Computed values

When N2H4 adsorbed on Mo(110) with an Br precoverage of 3.6 nm⁻² (surface cell area 1.12 nm²) is calculated with optB88-vdW//rev-vdW-DF2 (remark: the same calculation in rev-vdW-DF2 missed its lab check on clean surfaces), the ΔE_ads (negative for stable adsorption) is -1.75 eV and the coverage-induced change in adsorption energy from the clean surface (positive if weaker) is -0.04 eV. When Sn(NMe2)4 adsorbed on bare β-Ga2O3(010) (coverage 0.73 per nm², intact) is calculated with ωB97M-V//r²SCAN+rVV10 (remark: not checked against measurements; partly dissociated, with a bond stretched by over 18%; the surface is metastable, as it has a lower form), the binding energy to the surface (negative if bound) is -4.84 eV. When HfCp(NMe2)3 adsorbed on amorphous SiO2 with 4.1 F per nm² (molecular adsorption, coverage 0.69 nm⁻²) is calculated with RPBE-D3//r²SCAN+rVV10 (remark: not checked against measurements; one small patch, and a learned potential made the glass; the surface is metastable, as it has a lower form), the binding energy to the surface (negative if bound) is -0.68 eV. When Al(C2H5)2F adspecies on the Al termination of RuAl(100) is calculated with optB88-vdW//rev-vdW-DF2 (remark: the same calculation in rev-vdW-DF2 missed its lab check), the ΔE_ads (negative for stable adsorption) is -2.13 eV and the formation energy relative to Al(s), CH4(g), HF(g) and H2(g) is -0.87 eV. We ran RPA@PBEsol//r²SCAN+rVV10 on HF adsorbed on CH3-terminated Si(111), with one CH3 on each top Si atom (molecular adsorption, coverage 0.87 nm⁻²) (remark: not checked against measurements) and found that its binding energy to the surface (negative if bound) is -0.06 eV. When OH on clean W(110) (molecular adsorption, coverage 0.88 nm⁻²) is calculated with RPA@PBEsol//r²SCAN+rVV10 (remark: not checked against measurements; the RPA's k-mesh may be too coarse), the binding energy to the surface (negative if bound) is -3.95 eV. We ran rev-vdW-DF2 on Cu(acac)2 adsorbed on Al-terminated θ-CuAl2(001) precovered with 1.6 CH3CH(CH2)CH3 per nm² (1.83 nm² cell, acac: acetylacetonate) (remark: this method missed its lab check on clean surfaces; a bond is so stretched that an adsorbate may be little more than its pieces; the layer rearranges into a lower form than its reference; a pose with a barely broken bond is lower; an adsorbed state may be short-lived; it may split as it lands) and found that its ΔE_ads (negative for stable adsorption) is -4.42 eV. When the H2Se/α-Al2O3(0001) adsorption system, bare surface (molecular adsorption, coverage 0.73 nm⁻²) is calculated with r²SCAN+rVV10 (remark: not checked against measurements; at best metastable, as a reacted form is lower in r2SCAN+rVV10), the binding energy to the surface (negative if bound) is -0.96 eV. When atomic N adsorbed on hydroxylated wurtzite ZnO(0001), with 5.6 bridging OH per nm² (coverage 0.92 per nm²) is calculated with ωB97M-V//r²SCAN+rVV10 (remark: not checked against measurements; the slab has an unscreened polarization field; a bond of the surface opens), the binding energy to the surface (negative if bound) is -1.58 eV and the E(adsorbate/surface) − E(surface) − ½E(N2) is 3.43 eV. When MeOH adsorbed on fluorinated bixbyite Y2O3(111), with 3.1 bridging F per nm² (molecular adsorption, coverage 0.52 nm⁻²) is calculated with RPBE-D3//r²SCAN+rVV10 (remark: not checked against measurements), the binding energy to the surface (negative if bound) is -1.03 eV. When Sc(acac)3 adsorbed on Sc/Si-terminated ScSi(010) (axes c < a < b) (acac: acetylacetonate) is calculated with rev-vdW-DF2 (remark: this method missed its lab check; the program warned about an electronic state), the ΔE_ads (negative for stable adsorption) is -5.42 eV and the formation energy relative to Sc(s), CH4(g), H2O(g) and H2(g) is 4.66 eV. When SF4/H(1 ML, fcc)/Ru(0001) (molecular adsorption, coverage 0.99 nm⁻²) is calculated with vdW-DF2 (remark: not checked against measurements), the binding energy to the surface (negative if bound) is -0.27 eV. We ran rev-vdW-DF2//r²SCAN+rVV10 on tBuOH adsorbed on hydroxylated anatase TiO2(001), with 4.7 terminal OH per nm² (molecular adsorption, coverage 0.78 nm⁻²) (remark: not checked against measurements; the real surface's reconstruction is left out) and found that its binding energy to the surface (negative if bound) is -0.87 eV. We ran r²SCAN+rVV10 on HF adsorbed on GaAs(100)-(2×2), ending in As-S pairs (coverage 0.78 per nm², intact) (remark: not checked against measurements) and found that its binding energy to the surface (negative if bound) is -0.39 eV. We ran rev-vdW-DF2//r²SCAN+rVV10 on NH2 adsorbed on a β-Si3N4(0001) surface terminated with 6.0 OH nm⁻² and 6.0 NH nm⁻² (molecular adsorption, coverage 0.67 nm⁻²) (remark: not checked against measurements; the surface is metastable, as it has a lower form) and found that its binding energy to the surface (negative if bound) is -0.56 eV. When GaCl on clean Cu(111) (molecular adsorption, coverage 1.14 nm⁻²) is calculated with r²SCAN+rVV10 (remark: this method missed its lab check), the binding energy to the surface (negative if bound) is -1.88 eV.